DFT results

Within ωB97X-D3(BJ), gaseous Sb(OEt)3 (name: triethoxoantimony) is found to have a zero point energy (ZPE) of 5.776 eV.
the abstraction reaction CoCl2 + H → CoCl + HCl in the gas phase was studied in ωB97X-D3(BJ), where its molar reaction entropy ΔrS at T = 298 K and p = 1 bar equals 30.6 J/(mol K) and its ΣZPE(products) − ΣZPE(reactants) equals 14.2 kJ/mol.
Within PBEsol on HSE06 geometries, an oxygen-site vacancy (VO) in hafnium oxide (HfO2) (space group Pca21, orthorhombic) (charge -1, spin 1/2, on the O site with 4 Hf at a mean 2.18 Å, about C1 symmetry, nucleus: O with 3 Hf at 2.04 to 2.13 Å, 4.41 Å from the atom with the most spin) (remark: the electron may be partly the host's own) is found to have a ¹⁷O hyperfine coupling (Axx + Ayy + Azz)/3 of -5.11 MHz, an anisotropic part b of the ¹⁷O hyperfine interaction (A∥ = a_iso + 2b) of -1.46 MHz, an e²qQ/h for ¹⁷O of 1.27 MHz and a net spin within the atom's Voronoi cell of 0.024 electrons.
Within rev-vdW-DF2, the reaction RuOF4* + Al* → RuOF3* + AlF* on Ru(0001) (remark: this method puts whole depositions too far uphill) is found to have an energy change of the surface reaction, each species adsorbed on its own of -2.05 eV.
the dissociative attachment process e + GaH2Cl → Cl⁻ + GaH2 in the gas phase was studied in ωB97M-V//ωB97X-D3(BJ) (remark: not checked against measurements), where its thermochemical threshold at 0 K equals 0.97 eV.
Within r²SCAN, an In atom (bonded to 6 O; 3.77 Å from the defect) at an O vacancy holding one H (charge -1; as H on metal; the missing O was bonded to 4 Zn; nearest metals Zn at 1.3 Å, Zn at 1.7 Å, Zn at 1.7 Å, Zn at 2.8 Å and In at 3.3 Å) in amorphous In-Zn oxide (In:Zn = 1:3) (remark: such values missed their lab check, which had only other elements; a learned potential made the glass; it may ionize in a larger cell; metals trap two of the electrons, and in HSE06 such forms are almost never as stable as charge +1; includes a lasting rearrangement of the glass) is found to have a C_Q(¹¹⁵In) of -125 MHz and an EFG asymmetry parameter η of 0.68.
The reaction SiMe3(NMe2) → SiMe3* + NMe2* (dissociative adsorption) on pristine Pd(111) surface (1.05 nm² cell) was studied in r²SCAN+rVV10 (remark: r2SCAN+rVV10's magnetism here may be an artefact), where its Bader charge of the reacting Si atom at the transition state equals 2.61 e and its Bader charge of the reacting N atom at the transition state equals -1.03 e.
Within ωB97M-V/SMD//B3LYP-D4 with 12 explicit outer waters, the aqueous equilibrium [Al(C2H5NO2)(OH)(H2O)4]²⁺ ⇌ [Al(C2H4NO2)(OH)(H2O)3]⁺ + H2O + H⁺ (ligand, in any protonation state: glycinate) (remark: this method missed its lab check; the method's mean absolute error on like measurements is 1.6 log units) is found to have an acidity constant pK_a at 25 °C of 1.3 and a standard molar Gibbs energy of reaction at 25 °C of 7.6 kJ/mol.
the gas-phase dissociative electron attachment e⁻ + EtCOOH → CH3CHC(O)OH⁻ + H (parent molecule: propionic acid) was studied in ωB97M-V//ωB97X-D3(BJ) (remark: not checked against measurements), where its thermochemical threshold at 0 K equals 2.45 eV.
Within PBEsol (partly with r²SCAN force constants) + T-matrix and Boltzmann transport, W on Si's site in 4H-SiC (space group P63mc) (4H polytype, quasi-cubic (k) Si site, charge +2, no free-carrier scattering, 1e20 defects/cm³, averaged over directions) (remark: the same calculation in r2SCAN missed its lab check on dopants that give free carriers; the defect's scattering is probably a little low; from a small supercell, whose images affect the defect strongly) is found to have a lattice thermal conductivity κL at 200 K of 161 W m-1 K-1, a lattice thermal conductivity κL at 400 K of 95.4 W m-1 K-1 and a lattice thermal conductivity κL at 600 K of 70.6 W m-1 K-1.
Within HSE06 on r²SCAN geometries, an O atom (bonded to 3 In and 1 Zn; 2.62 Å from the defect) at an O vacancy (charge 0; the missing O was bonded to 2 In, 1 Ga and 1 Zn; nearest metals Ga at 1.7 Å, Zn at 1.7 Å, In at 2.5 Å, In at 3.0 Å and Ga at 3.5 Å) in amorphous multicomponent oxide with In, Ga and Zn cations in a mole ratio of 5:1:3 (remark: such values missed their lab check; a learned potential made the glass; the sign means little, as η is near 1) is found to have a ¹⁷O NMR quadrupolar coupling parameter C_Q of -2.30 MHz.
Within optB86b-vdW, a 5-layer stack of MoS2 in AbA CaC AcA BaB AbA stacking (sites lettered from the bottom, anions in capitals) (remark: not checked against measurements) is found to have a lattice constant set equal to that of the freestanding monolayer of 3.161 Å, a binding energy per pair of adjacent layers of 25.28 meV/Å², an electrostatic potential difference (vacuum above minus vacuum below) of 118.2 mV and a 2D polarization Pz (+z upward, normal to the layers) of 1.047 pC/m.
Within CCSD(T)//ωB97X-D3(BJ), the gas-phase electron-impact dissociative ionization SbOBr3 + e⁻ → SbOBr2⁺ (rearranged) + Br + 2e⁻ (remark: not checked against measurements) is found to have a thermochemical threshold at 0 K of 11.02 eV.
a C dangling bond (backed by three Si, a C adatom over a second-layer C) with added H near the interface of SiO2 on the polar faces of 4H-SiC (model 2) (0.4 Å into the amorphous SiO2 from interface 1, the Si face, (0001), of 4H-SiC against SiO2) was studied in HISS (remark: one site in one model; a metastable level in HSE06; a lower structure may be missing; the defect moves or rebonds away from this site; the same calculation in HSE06 missed its lab check), where its defect level (+2/+1) above EV of 4H-SiC equals 1.80 eV and its defect level (+1/0) above EV of 4H-SiC equals 0.34 eV.
Within r²SCAN ΔSCF, an In atom (neighbours O at 2.11, 2.13, 2.21, 2.22, 2.39 and 2.40 Å; nearest metal Ga at 3.10 Å) in amorphous multicomponent oxide with In, Ga and Zn cations in a mole ratio of 2:2:1 (defect-free, quenched sample 3) (remark: not checked against measurements; a learned potential made the glass) is found to have a ΔEB(In 3d) with respect to the pristine-film In average of 0.23 eV.
Within r²SCAN, an O atom (bonded to 1 In, 1 Ga and 1 Zn; 3.32 Å from the defect) at interstitial H (charge -1; as H on metal; nearest metals In at 1.9 Å, In at 2.0 Å, In at 3.6 Å, In at 3.7 Å and In at 3.7 Å) in amorphous InGaZnO4 of low density (5.53 g/cm³) (remark: such values missed their lab check; a learned potential made the glass; usually not the lowest form at this charge) is found to have a ¹⁷O NMR quadrupolar coupling parameter C_Q of -5.46 MHz and an EFG asymmetry parameter η of 0.84.
Within r²SCAN, diffusion of the Si self-interstitial along the coincidence interface of B20 CoSi(001) with Ta-terminated WC-type TaN(0001) (matched at 8:21 surface cells, rotated by 0°, TaN strained by -0.5% and -1.5%) (remark: this method missed its lab check; an idealized interface; a path might leave an antisite behind; the host has moments that may be an artifact; not relaxed in its magnetic state; the defect's lowest form includes an antisite, and might come apart; the interface was relaxed in a higher electronic state) is found to have a migration barrier along the easiest direction, referenced to bulk of 1.47 eV and a migration barrier in the easiest direction minus the bulk's, plus the segregation energy of -2.92 eV.
the aqueous cleavage of the Si-O bond of Si(OSiH3)3-OH (a cluster model of SiO2) by HF with H3PO4 (3 further explicit waters, etchant at 1 mol/L, its parts already together, associative path) was studied in r²SCAN-D4/SMD//B3LYP-D4 (remark: this method missed its lab check; the change with temperature is unreliable), where its log10 of the pseudo-first-order Eyring rate constant per bond in s⁻¹ at 80 °C and 1 mol/L preassociated etchant equals 4.1 and its log10 of the pseudo-first-order Eyring rate constant per bond in s⁻¹ at 160 °C and 1 mol/L preassociated etchant equals 3.7.
The reaction 1/2 F2(g) → F(surface) on initially bare Cu(110), after adsorbing 5.6 F per nm² (0.72 nm² cell) was studied in RPBE//r²SCAN+rVV10 (remark: r2SCAN+rVV10 missed its lab check), where its coverage-averaged reaction energy, 0 → this coverage equals -2.83 eV and its average reaction energy from 2.8 per nm² to this coverage equals -2.79 eV.
Within r²SCAN on HSE06 geometries, a nitrogen antisite on the silicon site (NSi) in β-silicon nitride (charge -2, spin 1/2, about C1 symmetry, nucleus: N with 2 Si at 1.61 to 1.62 Å, 2.58 Å from the atom with the most spin) is found to have an e²Qq/h (¹⁴N) of 0.91 MHz and a net spin within the atom's Voronoi cell of 0.031 electrons.
Within vdW-DF2, EtCOOH adsorbed on Ir(111), with a quarter layer of O in fcc hollows (2×2) (coverage 0.98 per nm², intact) (remark: not checked against measurements; at best metastable, as a reacted form is lower in r2SCAN+rVV10) is found to have an adsorption energy E_ads (negative = exothermic) of -0.82 eV.
Within r²SCAN-D4/SMD//B3LYP-D4 with no outer waters and a literature proton hydration energy, the aqueous equilibrium [NbO(C2O4)(OH)(H2O)2] ⇌ [NbO(C2O4)(OH)2(H2O)]⁻ + H⁺ (ligand, in any protonation state: oxalate) (remark: the same calculation in ωB97M-V/SMD missed its lab check; the method's mean absolute error on like measurements is 4.0 log units) is found to have an acidity constant pK_a at 25 °C of -3.0.
carbon (C) (space group Fd-3m, cubic) (in shear on (110) along [1-10], other stresses relaxed) was studied in GGA-PBEsol, where its τ_true(γ = 42%) equals 131.3 GPa, its τ_true(γ = 45.5%) equals 130.5 GPa and its τ_true(γ = 49%) equals 122.7 GPa.
The etch step (*NH)(*O)2SiF + HF(g) + HF(g) → (*O)2SiF2···*NH2 + HF(g) (HF adding across the Si-N back bond, with a second HF as the proton's relay; NH in place of one of the site's O neighbours) on OH-terminated α-cristobalite SiO2(101) (4.9 single silanols/nm²) (1.63 nm² cell) was studied in transition-state theory on r²SCAN+rVV10 (remark: this method missed its lab check on barriers; the products lie above the transition state), where its common logarithm of the elementary-step rate constant in s⁻¹ at 25 °C, referenced to the adsorbed state equals 2.9, its common logarithm of the elementary-step rate constant in s⁻¹ at 250 °C, referenced to the adsorbed state equals 6.7 and its common logarithm of the elementary-step rate constant in s⁻¹ at 600 °C, referenced to the adsorbed state equals 8.7.